Calculated properties

Calculations on Al substituting for Si in Y3Si2 (P4/mbm) (12.5% Al) with r2SCAN meta-GGA yield a cell length a of 7.532 Å, a unit cell dimension c of 4.269 Å, an average distance from the impurity site to its closest neighbour of 2.510 Å and a volume change per atom of 1.536 %.
Calculations on Cs2NiCl5 (I4mm, tetragonal) with r2SCAN+rVV10 yield a ΔHf of -1.64 eV atom⁻¹.
With optB88-vdW, we obtain for HfMoN (P4/nmm, tetragonal) a computed band-gap energy of 0.00 eV.
With PET-OMAD-S (machine-learned potential), we obtain for a (100) slab of Ta3TiC4 (I4/mmm, tetragonal) (6.6 Å film) a surface energy of 1.77 J/m².
Calculations on germanium incorporated on the aluminum sublattice in BaZn3Al4 (P4/mmm, tetragonal) (1 in 16) with r2SCAN meta-GGA (remark: doubtful) yield a ΔE_sub of 0.10 eV.
Calculations on FeC6Sn2N6 (P-3) with rVV10 (remark: doubtful) yield a hole effective mass (harmonic mean over directions) of 3.255 m_e.
Calculations on a (100) slab of CaCuP2 (Cmcm, orthorhombic) (10.2 Å film) with HSE06 hybrid DFT yield a workfunction of 3.94 eV.
With HISS+SOC, we obtain for BaMg2P2O8 (R-3, rhombohedral) a computed width of the largest electronic gap close to EF of 8.652 eV, a computed energy of the lowest unoccupied state relative to the highest occupied state of 8.652 eV, an arithmetic mean of the Voigt and Reuss shear moduli of 55.33 GPa, an E_VRH of 133.7 GPa, an elastic constant C11 of 221.3 GPa and an elastic constant C12 of 65.76 GPa.
Calculations on the (010) surface of Pb3S2Se (P21/m) (12.0 Å film) with GAM yield an EA of 2.85 eV.
Calculations on Ca2LaAg2Al7 (R-3m, rhombohedral) with r2SCAN-L (remark: doubtful: it includes the strain energy of another functional's geometry) yield a ΔHf of -0.38 eV atom⁻¹.
With r2SCAN meta-GGA, we obtain for Y3Pd12Bi (P4/mmm, tetragonal) a mean density of states in a window of roughly ±0.4 eV centred on EF of 0.368 states/eV per atom.
Calculations on In2Ga2N3As (P3m1, trigonal) with DFT (PBEsol) yield a ΔHf of -0.09 eV atom⁻¹.
With HSE06 hybrid DFT, we obtain for cadmium incorporated on the indium sublattice (site 2 of 3) in In3Al4As5Sb2 (Cm, monoclinic) (1 in 9) (remark: doubtful: it includes the strain energy of another functional's geometry) a ΔE_sub of 1.07 eV.
With HSE06 hybrid DFT, we obtain for the (100) surface of Ti4MoC4 (I4/m) (6.8 Å film) a workfunction of 3.78 eV.
Calculations on Pt5Ag3 (C2/m, monoclinic) with HSE06 hybrid DFT yield a mean density of states in a window of roughly ±0.4 eV centred on EF of 0.616 states/eV per atom.
With BEEF-vdW, we obtain for a (100) slab of Ag4ZnIn2 (C2/m, monoclinic) (5.8 Å film) a workfunction of 4.30 eV.
With HSE06 hybrid DFT, we obtain for the (100) surface of TiNbCN (C2/m) (8.7 Å film) a computed band-gap energy of 0.00 eV.
Calculations on silver incorporated on the mercury sublattice in β-HgS (F-43m, cubic) (1 in 27) with r2SCAN+D3(BJ) (remark: doubtful) yield a total magnetic moment per cell of 0.000 μ_B and a maximum local spin moment of 0.000 μ_B.
Calculations on tin incorporated on the germanium sublattice in rutile GeO2 (1 in 16) with DFT-LDA yield a ΔE_sub of 0.37 eV.
With r2SCAN meta-GGA, we obtain for a neutral Te-on-Se antisite (next to 4 Zn) in Hg2Zn5Se2Te5 (P1) (28-atom cell, from the pure elements) an E_form of 0.42 eV.
Calculations on the (11-20) surface of ZrNb3CN3 (P3m1) (7.6 Å film) with r2SCAN meta-GGA yield a mean density of states in a window of roughly ±0.2 eV centred on EF of 0.550 states/eV per atom.
Calculations on Cd substituting for Pd in SrPdIn (Pnma) (1 in 8) with r2SCAN+SOC (remark: doubtful: it includes the strain energy of another functional's geometry) yield a ΔE_sub of 0.85 eV.
Calculations on PdTa2Te6 (C2/m, monoclinic) with optB86b-vdW yield a mean density of states in a window of roughly ±0.4 eV centred on EF of 0.320 states/eV per atom.
With HSE12s, we obtain for a (110) slab of Ag3Cu2 (I4/mmm, tetragonal) (7.9 Å film) a workfunction of 4.08 eV.